Calculated properties

Within the RPA on the bulk modulus (on r²SCAN's orbitals), ζ-Fe2N-type divanadium carbide is found to have a RPA bulk modulus of 238 GPa.